Q: What does rev-vdW-DF2 give for an ordered monolayer of the alkyne C12H5F17 (R-C≡CH → RCC* + ½ H2, R = 1H,1H,2H,2H-perfluorodecyl) on pristine (111) facet of Cu (3.04 molecules/nm², 1 per cell) (remark: this kind of calculation missed its lab check; such tilts were far too large)?
A: The chain tilt angle from the surface normal is 45 degrees.

Task: estimate the rev-vdW-DF2 result for an ordered monolayer of the phosphonic acid C12H27O3P (R-PO(OH)2 → RPO3H* + ½ H2, R = dodecyl) on bare W(110) (4.72 molecules per nm², 1 per cell) (remark: this kind of calculation missed its lab check; such tilts were far too large).
Answer: chain tilt angle from the surface normal 34 degrees

Q: What does rev-vdW-DF2 give for an ordered monolayer of the carboxylic acid C9H18O2 (R-COOH → RCOO* + ½ H2, R = octyl) on pristine (110) facet of Mo (4.77 molecules/nm², 1 per cell) (remark: this kind of calculation missed its lab check; such tilts were far too large; a carboxylate has bent over, and binds through its carbon too)?
A: The chain tilt angle from the surface normal is 37 degrees.

Q: What does rev-vdW-DF2 give for an ordered monolayer of the alcohol C12H26O (R-OH → RO* + H*, R = dodecyl, H* on a surface anion) on clean alpha-Al2O3 (0001) (5.11 molecules/nm², 1 per cell) (remark: this kind of calculation missed its lab check; such tilts were far too large)?
A: The chain tilt angle from the surface normal is 32 degrees.

Task: estimate the rev-vdW-DF2 result for an ordered monolayer of the sulfonic acid C18H38O3S (R-SO3H → RSO3* + ½ H2, R = octadecyl) on pristine (0001) facet of Ru (3.97 molecules/nm², 1 per cell) (remark: this kind of calculation missed its lab check; such tilts were far too large).
Answer: chain tilt angle from the surface normal 47 degrees